Calculated properties

crystal, space group, system, theory, remark, defect formation enthalpy ΔH_f [eV]
MgCd2Zn3O6, "Pm, No. 6", "neutral cadmium vacancy (site 2 of 2), 24-atom supercell, elemental reference states", DFT-PBEsol, -, 4.7
In2Ga5P2As5, "Cm, No. 8", "neutral indium on the arsenic site (site 1 of 5), 42-atom supercell, elemental reference states", PET-MAD-S 1.6 (machine-learned potential), -, 2.6
RuCu8Al3, "P3m1, No. 156", "neutral aluminum on the copper site (site 2 of 8), 36-atom supercell, elemental reference states", PET-MAD-S 1.6 (machine-learned potential), -, -0.6
LuNi4Cd, "F-43m, No. 216", "neutral helium at an interstitial site, 24-atom supercell, elemental reference states", DFT-PBEsol, -, 3.7
BaZnAlSi2, "I-4m2, No. 119", "neutral aluminum vacancy, 25-atom supercell, elemental reference states", MACE-MPA-0 (machine-learned potential), doubtful: it relaxed to a cell whose proportions differ from the given one's by over 8%, 0.6
Cd3SSe2, P3m1, "neutral Se vacancy (site 3 of 4), 36-atom cell, from the pure elements", hybrid DFT (HSE06), doubtful: it includes the strain energy of another functional's geometry, 3.1
PtBr2I2, "P-1, No. 2", "neutral iodine vacancy (site 1 of 2), 30-atom supercell, elemental reference states", DFT (r2SCAN), doubtful: it includes the strain energy of another functional's geometry, 1.8
MgHg4SeTe4, "Imm2, No. 44", "neutral selenium on the mercury site (site 1 of 4), 30-atom supercell, elemental reference states", OFR2, doubtful: it includes the strain energy of another functional's geometry, 1.4
MnSbTe, -, "neutral manganese vacancy in a sheet, 36-atom supercell, elemental reference states", hybrid DFT (HSE06), doubtful: it includes the strain energy of another functional's geometry, 5.2
SrAgSi, "I-4m2, No. 119", "neutral strontium vacancy (next to 8 Ag and 4 Si), 30-atom supercell, elemental reference states", DFT (r2SCAN), -, 3.1
Sc3InAl4N8, "Cm, No. 8", "neutral scandium vacancy (site 1 of 3), 32-atom supercell, elemental reference states", DFT (r2SCAN), -, 9.0
Pt3TeS5, -, "neutral sulfur vacancy (site 5 of 5) in a sheet, 27-atom supercell, elemental reference states", r2SCAN+D3(BJ)-ATM+SOC, doubtful: it includes the strain energy of another functional's geometry, 2.5